Computed values

amorphous indium-gallium oxide (1:5 In:Ga), Ga atom (bonded to 4 O; 3.30 Å from the defect) at an O vacancy (charge 0; the missing O was bonded to 1 In and 2 Ga; nearest metals Ga at 1.3 Å, Ga at 1.8 Å, In at 2.4 Å, Ga at 3.3 Å and Ga at 3.6 Å) by r2SCAN meta-GGA (remark: not checked against measurements; a learned potential made the glass; with the core hole its sign may differ) → initial-state Ga 1s binding energy relative to the average for gallium in the defect-free film -0.62 eV, initial-state contribution to the Ga 1s binding energy shift, referenced to the same atom with no defect present 0.11 eV
amorphous gallium-zinc oxide (5:1 Ga:Zn), Ga atom (bonded to 4 O; 2.50 Å from the defect) at an O vacancy holding two H (charge +2; as one H on metal and a hydroxyl; the missing O was bonded to 2 Ga and 1 Zn; nearest metals Ga at 1.8 Å, Ga at 2.1 Å, Zn at 2.5 Å, Ga at 2.9 Å and Ga at 3.1 Å) by r2SCAN meta-GGA (remark: not checked against measurements; a learned potential made the glass; without the cell's charged background, about 0.2 eV higher per unit of positive charge; with the core hole its sign may differ) → initial-state Ga 1s binding energy relative to the average for gallium in the defect-free film 0.41 eV, initial-state contribution to the Ga 1s binding energy shift, referenced to the same atom with no defect present 0.43 eV